DFT results

Calculations on the reaction Ir(EtCp)(chd)* → Ir(chd)* + (EtCp)* on Ir(111) precovered with 7.4 O per nm² (1.61 nm² cell, chd: 1,3-cyclohexadiene) with optB88-vdW//rev-vdW-DF2 (remark: the same calculation in rev-vdW-DF2 missed its lab check on clean surfaces' barriers; any barrier to entering the layer is left out; only an estimate, as no saddle converged) yield an E<sub>TS</sub> relative to the gas-phase reactant of -0.77 eV.
Calculations on HCOOH* → HCOO* + H* on Rh(211) precovered with 1.7 hfac nm⁻² (1.78 nm² cell, hfac: hexafluoroacetylacetonate) with r2SCAN+rVV10//rev-vdW-DF2 (remark: the same calculation in rev-vdW-DF2 missed its lab check on clean surfaces' barriers; the layer has a lower arrangement that the search missed; the search may have missed a lower arrangement of the layer; any barrier to entering the layer is left out; the slab's lower magnetic state isn't used) yield an E<sub>TS</sub> relative to the gas-phase reactant of -0.84 eV.
With RPBE//rev-vdW-DF2, we obtain for the reaction MoH2Cp2* → MoHCp2* + H* on Mo(321) precovered with 6.6 CO per nm² (A = 1.67 nm²) an E<sub>TS</sub> relative to the gas-phase reactant of -0.11 eV and a change in apparent activation energy relative to the clean surface, both measured from the gas phase of 1.98 eV.
With optB88-vdW//rev-vdW-DF2, we obtain for BH<sub>3</sub>* → BH<sub>2</sub>* + H*, Ru(0001), 3.1 Me-amd nm⁻² precoverage (1.59 nm² cell, Me-amd: N,N'-dimethylacetamidinate) (remark: the same calculation in rev-vdW-DF2 missed its lab check on clean surfaces' barriers; any barrier to entering the layer is left out) an E<sub>TS</sub> relative to the gas-phase reactant of -2.24 eV.
With RPBE//rev-vdW-DF2, we obtain for the reaction PtCl2(CO)2* → PtCl2(CO)* + CO* on Si-terminated PtSi(011) (axes b < a < c) precovered with 5.7 I per nm² (A = 1.58 nm²) (remark: the surface itself rearranges; the layer rearranges into a higher form than its reference, and a lower one may exist; getting through the layer probably has a higher barrier; only an estimate, as no saddle converged) an E<sub>TS</sub> relative to the gas-phase reactant of 2.95 eV.